DFT results

[DFT-LDA] zinc blende GaN with Mg on 4.17% of the cation sites and Zr on 4.17% of the cation sites, stress-free, one quasi-random Ga44Mg2Zr2N48 cell (remark: not checked against measurements): a-axis lattice constant = 4.485 Å
[DFT (PBEsol)] polar orthorhombic (Pca21) Hf₀.₅Zr₀.₅O₂ with Er on 18.8% of the cation sites and compensating vacancies on 4.69% of the O sites, relaxed lattice parameters and positions (zero stress), one Hf₁₃Zr₁₃Er₆O₆₁ SQS, no configurational averaging (remark: not checked against measurements; the polar phase is strongly distorted; a more distorted form of the stress-free polar phase is lower): a-axis lattice constant = 5.227 Å, lattice parameter b = 5.110 Å, cell length c = 5.114 Å
[DFT-LDA] wurtzite-type Al₀.₆₇Sc₀.₃₃N doped with silicon on 2.08% of the cation sites and carbon on 2.08% of the anion sites, relaxed lattice parameters and positions (zero stress), one Al₃₁Sc₁₆SiCN₄₇ SQS, no configurational averaging (remark: not checked against measurements): a-axis lattice constant = 3.248 Å, cell length c = 4.908 Å
[r2SCAN meta-GGA] random fcc Ir₀.₈₃₃Ru₀.₁₆₇ solid solution: lattice parameter (a) = 3.834 Å, average Ir-Ir nearest-neighbor distance = 2.715 Å, average Ir-Ru nearest-neighbor distance = 2.704 Å, average Ru-Ru nearest-neighbor distance = 2.683 Å
[r²SCAN+rVV10] Ba-substituted perovskite SrTiO₃ (3 Ba on Sr sites per 4 formula units), lowest arrangement found, (001) film clamped to the lattice of SrMoO3, space group Pm, pseudocubic axes a ≤ b (remark: not checked against measurements; for one orientation of the dopants): a-axis lattice constant = 3.961 Å, b = 3.961 Å, unit-cell dimension c = 4.001 Å, volume per formula unit = 62.77 Å3, average cation–anion–cation bond angle between linked octahedra = 173.3 °, maximum deviation from 90° of the angles between lattice vectors = 0.1 °
[r²SCAN+rVV10] layered hexagonal Al₀.₇₅Sc₀.₂₅N (layers constrained to be planar) co-doped with 4.17% Be on the cation sublattice and 4.17% O on the anion sublattice, relaxed lattice parameters and positions (zero stress), one Al₃₄Sc₁₂Be₂N₄₆O₂ SQS, no configurational averaging (remark: not checked against measurements): a-axis lattice constant = 3.381 Å, cell length c = 4.254 Å
[HSE06 hybrid DFT] polar orthorhombic ZrO₂ whose cation sites are 12.5% Al and 6.25% Ti, with 3.12% of the O sites vacant to compensate, relaxed lattice parameters and positions (zero stress), one Zr₂₆Al₄Ti₂O₆₂ SQS, no configurational averaging (remark: not checked against measurements; the polar phase is strongly distorted): a-axis lattice constant = 5.279 Å, lattice parameter b = 4.987 Å, cell length c = 5.084 Å
[r2SCAN meta-GGA] CdAgSb in F-43m, #216 (remark: without dispersion, so weakly bound layers or chains may lie too far apart): cell parameter a = 6.617 Å
[r²SCAN+rVV10] cerium-doped ZrO₂ in the polar Pca2_1 phase, Ce on 6.25% of cation sites, (001) film, +1% biaxial strain, one Zr₃₀Ce₂O₆₄ SQS (remark: not checked against measurements): a-axis lattice constant = 5.341 Å, lattice parameter b = 5.139 Å, cell length c = 5.079 Å
[DFT-LDA] lanthanum-doped zinc blende Al₀.₇₅Sc₀.₂₅N, 8.33 at.% on the cation sublattice, relaxed lattice parameters and positions (zero stress), one Al₃₂Sc₁₂La₄N₄₈ SQS, no configurational averaging (remark: not checked against measurements): a-axis lattice constant = 4.546 Å
[r2SCAN meta-GGA] wurtzite GaN with 33.3% Gd on the cation sublattice, (0001) film, -3% biaxial strain, one Ga₃₂Gd₁₆N₄₈ SQS (remark: not checked against measurements): a-axis lattice constant = 3.311 Å, cell length c = 5.532 Å
[DFT-LDA] wurtzite GaN with Zn on 16.7% of the cation sites and Si on 16.7% of the cation sites, stress-free, one quasi-random Ga32Zn8Si8N48 cell (remark: not checked against measurements): a-axis lattice constant = 3.124 Å, cell length c = 5.094 Å